DFT results

According to r2SCAN, CoGaMg in Imma has a 11 component of the elastic stiffness tensor in Voigt notation of 239 GPa, a 12 component of the elastic stiffness tensor in Voigt notation of 31.6 GPa, a 13 component of the elastic stiffness tensor in Voigt notation of 58.1 GPa, a 22 component of the elastic stiffness tensor in Voigt notation of 193 GPa, a 23 component of the elastic stiffness tensor in Voigt notation of 67.1 GPa and a 33 component of the elastic stiffness tensor in Voigt notation of 193 GPa.
According to r2SCAN, Bi2Ca2O7 in Imma has a 11 component of the elastic stiffness tensor in Voigt notation of 238 GPa, a 12 component of the elastic stiffness tensor in Voigt notation of 85.3 GPa, a 13 component of the elastic stiffness tensor in Voigt notation of 67.6 GPa, a 22 component of the elastic stiffness tensor in Voigt notation of 202 GPa, a 23 component of the elastic stiffness tensor in Voigt notation of 75.6 GPa and a 33 component of the elastic stiffness tensor in Voigt notation of 201 GPa.
According to r²SCAN+rVV10, Ag2AuGeTe4 in I-42m has a 11 component of the elastic stiffness tensor in Voigt notation of 61.2 GPa, a 12 component of the elastic stiffness tensor in Voigt notation of 47.5 GPa, a 13 component of the elastic stiffness tensor in Voigt notation of 49.2 GPa, a 33 component of the elastic stiffness tensor in Voigt notation of 64.4 GPa, a 44 component of the elastic stiffness tensor in Voigt notation of 17.1 GPa and a 66 component of the elastic stiffness tensor in Voigt notation of 16.7 GPa.
According to r²SCAN+U, B2FeGaO6 in R-3 has a 15 component of the elastic stiffness tensor in Voigt notation of -7.3 GPa.
At the r²SCAN+U level, CoLaMnO7Sr2 in Cm shows a 11 component of the elastic stiffness tensor in Voigt notation of 256 GPa, a 12 component of the elastic stiffness tensor in Voigt notation of 69.7 GPa, a 13 component of the elastic stiffness tensor in Voigt notation of 117 GPa, a 22 component of the elastic stiffness tensor in Voigt notation of 255 GPa, a 23 component of the elastic stiffness tensor in Voigt notation of 116 GPa and a 33 component of the elastic stiffness tensor in Voigt notation of 250 GPa.
According to r2SCAN, Cr2MnSe6Ti in R3 has a 11 component of the elastic stiffness tensor in Voigt notation of 122 GPa, a 12 component of the elastic stiffness tensor in Voigt notation of 49.5 GPa, a 13 component of the elastic stiffness tensor in Voigt notation of 55.5 GPa, a 33 component of the elastic stiffness tensor in Voigt notation of 119 GPa, a 44 component of the elastic stiffness tensor in Voigt notation of 41.2 GPa and a 14 component of the elastic stiffness tensor in Voigt notation of -8.3 GPa.
At the r2SCAN level, Cu2Ge2Ho in I4/mmm shows a 11 component of the elastic stiffness tensor in Voigt notation of 193 GPa, a 12 component of the elastic stiffness tensor in Voigt notation of 62.7 GPa, a 13 component of the elastic stiffness tensor in Voigt notation of 79.5 GPa, a 33 component of the elastic stiffness tensor in Voigt notation of 193 GPa, a 44 component of the elastic stiffness tensor in Voigt notation of 69.9 GPa and a 66 component of the elastic stiffness tensor in Voigt notation of 52.3 GPa.
According to r2SCAN, Ga2Mg3 in P4/mbm has a 11 component of the elastic stiffness tensor in Voigt notation of 85.3 GPa, a 12 component of the elastic stiffness tensor in Voigt notation of 38.3 GPa, a 13 component of the elastic stiffness tensor in Voigt notation of 43.3 GPa, a 33 component of the elastic stiffness tensor in Voigt notation of 56.3 GPa, a 44 component of the elastic stiffness tensor in Voigt notation of 28.4 GPa and a 66 component of the elastic stiffness tensor in Voigt notation of 40.9 GPa.
At the r2SCAN level, Mg2Zr in I4/mmm shows a 11 component of the elastic stiffness tensor in Voigt notation of 115 GPa, a 12 component of the elastic stiffness tensor in Voigt notation of 24.2 GPa, a 13 component of the elastic stiffness tensor in Voigt notation of 42.1 GPa, a 33 component of the elastic stiffness tensor in Voigt notation of 74.6 GPa, a 44 component of the elastic stiffness tensor in Voigt notation of 66.6 GPa and a 66 component of the elastic stiffness tensor in Voigt notation of 26.6 GPa.
According to r2SCAN, C2HfMo in R3m has a 11 component of the elastic stiffness tensor in Voigt notation of 540 GPa, a 12 component of the elastic stiffness tensor in Voigt notation of 155 GPa, a 13 component of the elastic stiffness tensor in Voigt notation of 150 GPa, a 33 component of the elastic stiffness tensor in Voigt notation of 673 GPa, a 44 component of the elastic stiffness tensor in Voigt notation of 193 GPa and a 14 component of the elastic stiffness tensor in Voigt notation of -19.8 GPa.
At the r²SCAN+rVV10 level, P6Sb4Se18 in P21/c shows a 46 component of the elastic stiffness tensor in Voigt notation of 1.4 GPa.
According to r2SCAN, Mg3Au2Ga3 in Cmcm has a 44 component of the elastic stiffness tensor in Voigt notation of 31.0 GPa, a 55 component of the elastic stiffness tensor in Voigt notation of 22.2 GPa and a 66 component of the elastic stiffness tensor in Voigt notation of 18.0 GPa.
At the r2SCAN level, Sc3Se4 in Cmmm shows a 11 component of the elastic stiffness tensor in Voigt notation of 108 GPa, a 12 component of the elastic stiffness tensor in Voigt notation of 25.5 GPa, a 13 component of the elastic stiffness tensor in Voigt notation of 47.8 GPa, a 22 component of the elastic stiffness tensor in Voigt notation of 163 GPa, a 23 component of the elastic stiffness tensor in Voigt notation of 22.8 GPa and a 33 component of the elastic stiffness tensor in Voigt notation of 131 GPa.
At the r²SCAN+U level, AlFeO3 in R-3 shows a 15 component of the elastic stiffness tensor in Voigt notation of 15.4 GPa.
According to r²SCAN+rVV10, K2Te3 in Pnma has a 11 component of the elastic stiffness tensor in Voigt notation of 36.7 GPa, a 12 component of the elastic stiffness tensor in Voigt notation of 9.9 GPa, a 13 component of the elastic stiffness tensor in Voigt notation of 17.1 GPa, a 22 component of the elastic stiffness tensor in Voigt notation of 35.4 GPa, a 23 component of the elastic stiffness tensor in Voigt notation of 9.0 GPa and a 33 component of the elastic stiffness tensor in Voigt notation of 22.5 GPa.
At the r2SCAN level, Bi3B6O14 in P1 shows a 44 component of the elastic stiffness tensor in Voigt notation of 43.3 GPa, a 55 component of the elastic stiffness tensor in Voigt notation of 53.0 GPa, a 66 component of the elastic stiffness tensor in Voigt notation of 52.5 GPa, a 14 component of the elastic stiffness tensor in Voigt notation of 4.2 GPa, a 15 component of the elastic stiffness tensor in Voigt notation of -14.0 GPa and a 16 component of the elastic stiffness tensor in Voigt notation of -14.6 GPa.